DFT results

With HSE06 hybrid DFT, we obtain for Pd2Sn2Te5Se3 (space group P1) (remark: doubtful: it includes the strain energy of another functional's geometry) an energy of mixing from PdSnSe4 and PdSnTe4 in the P21/c structure of 17.17 meV/atom.